{"compound": "BeCN2", "space_group": "#119", "method": "HSE06", "formation energy from the elements [eV/atom]": -0.4}
{"compound": "SrPd2As2", "space_group": "#139", "method": "r2SCAN+rVV10", "formation energy from the elements [eV/atom]": -0.8}
{"compound": "LiOsPt2", "space_group": "P-6m2", "method": "r2SCAN", "formation energy from the elements [eV/atom]": -0.1}
{"compound": "Tm2Hg4Cd2Zn", "space_group": "C2/m", "method": "r2SCAN", "formation energy from the elements [eV/atom]": -0.3}